DFT results

Q: What does r²SCAN give for the (001) surface of La5Pt2O12 (space group C2/m) (ending in La over 2 O)?
A: The work function is 2.34 eV.

Task: estimate the r²SCAN result for hexagonal HfZrAu2Ga2(10-11) (space group P-6m2, no. 187) (terminated by a half layer of Au over Ga).
Answer: work function 4.10 eV

Q: What does r²SCAN give for tetragonal ThSiSe(101) (space group I4/mmm, no. 139) (terminated by a half layer of Si over Se)?
A: The work function is 4.33 eV.

Q: What does r²SCAN give for orthorhombic Dy2NiSn6(001) (space group Cmmm, no. 65) (terminated by Dy2Sn2 over NiSn4)?
A: The work function is 3.60 eV.